Task: estimate the PBEsol result for nickel orthosilicate spinel (uniaxial ε_[111] = -1.5%, ε⊥ = 0).
Answer: net magnetic moment μ 0.57 μB per atom

Q: What does r2SCAN give for La2Mn4RhB4 (Fmmm)?
A: The net magnetic moment μ is 0.66 μB per atom.

Q: What does r2SCAN give for CrCu5As (chromium copper arsenide) (P4/mmm) (remark: not the ground state)?
A: The net magnetic moment μ is 0.59 μB per atom.

Task: estimate the r2SCAN result for Cr3Au5 intermetallic (Cmmm) (remark: not the ground state).
Answer: net magnetic moment μ 1.63 μB per atom

Task: estimate the r2SCAN result for MoVS2Se2 (P-6m2).
Answer: net magnetic moment μ 0.16 μB per atom

Q: What does r2SCAN give for Fe2In3 intermetallic (P-3m1) (-1% (0001) biaxial strain)?
A: The net magnetic moment μ is 0.96 μB per atom.

Q: What does HSE06 give for Cs2FeF6 (P-3m1) (spins alternating (10-11) planes)?
A: The net magnetic moment μ is 0.00 μB per atom.

Q: What does r²SCAN+rVV10 give for Cs2NiRhS4 (cesium nickel rhodium sulfide) (P2/c) (uniaxial ε_[010] = -3%, ε⊥ = 0)?
A: The net magnetic moment μ is 0.12 μB per atom.

Task: estimate the LDA result for FeMoB2 (Amm2).
Answer: net magnetic moment μ 0.40 μB per atom

Q: What does PBEsol give for Ir5CoAl4 intermetallic (P4/mmm)?
A: The net magnetic moment μ is 0.28 μB per atom.

Q: What does r2SCAN give for CsCrS2 (cesium chromium sulfide) (Immm) (magnetic moments reversed on every other (100) plane)?
A: The net magnetic moment μ is 0.00 μB per atom.

Q: What does LDA give for VCrIr6 (P4/mmm)?
A: The net magnetic moment μ is 0.17 μB per atom.

Task: estimate the AK13 result for FrKMnF5 (Pmmm).
Answer: net magnetic moment μ 0.00 μB per atom

Q: What does r²SCANh give for BaNiO2 (barium nickel oxide) (P3121) (spin-parallel state)?
A: The net magnetic moment μ is 0.50 μB per atom.

Task: estimate the LDA result for Ta2Mn3Al (P4/mmm) (-1.2% biaxial strain in the (110) plane).
Answer: net magnetic moment μ 0.26 μB per atom

Task: estimate the rev-vdW-DF2 result for FeBi2 intermetallic (I4/mcm) (spin-parallel state).
Answer: net magnetic moment μ 0.77 μB per atom